gas-phase dissociation Mo(NtBu)2Cl2 → Mo(NtBu)Cl2 + NtBu by PBE0-D3(BJ)//ωB97X-D3(BJ) (remark: not checked against measurements; the double hybrid and the other functionals disagree) -> bond strength (BDE, 0 K) 4.29 eV
dicobalt hexacarbonyl tert-butylacetylene adsorbed on Mo(110), with half a layer of O in threefold hollows (2×1), non-dissociative adsorption, θ = 0.55 nm⁻² by rev-vdW-DF2 (remark: not checked against measurements; at best metastable, as a reacted form is lower in r2SCAN+rVV10) -> energy of adsorption, negative when adsorption is favorable -1.32 eV
amorphous In-Ga-Zn oxide (In:Ga:Zn = 2:2:1), O atom (bonded to 1 In, 1 Ga and 2 Zn; 3.70 Å from the defect) at interstitial H (charge -1; as a hydroxyl; nearest metals Zn at 2.4 Å, In at 2.7 Å, In at 2.8 Å, Ga at 2.9 Å and In at 3.1 Å) by LAK on r²SCAN geometries (remark: such values missed their lab check; a learned potential made the glass; metals trap two of the electrons, and in HSE06 such forms are almost never as stable as charge +1) -> ¹⁷O quadrupolar coupling constant C_Q 3.59 MHz
amorphous InGaZnO4 of low density (5.53 g/cm³), O atom (of a hydroxyl; neighbours Zn at 1.87 Å (which has 4 O), Zn at 1.93 Å (4 O); H at 0.989 Å; 0.99 Å from the defect) at interstitial H (charge +1; as a hydroxyl; nearest metals Zn at 2.4 Å, Zn at 2.5 Å, Zn at 2.7 Å, In at 3.1 Å and Ga at 3.4 Å), 1 eV broadening, energy scale calibrated to ZnO's measured peak by r²SCAN with a full core hole (remark: such values missed their lab check; a learned potential made the glass; includes a lasting rearrangement of the glass) -> O K-edge onset energy (σ = 0.25 Mb) 533.01 eV, absorption-weighted mean photon energy ⟨E⟩ at the O K edge from 528 to 548 eV 539.83 eV, E_peak (O K-edge XAS, peak 1 of 2) 535.7 eV, O K-edge absorption peak energy (2nd of 2 peaks) 539.1 eV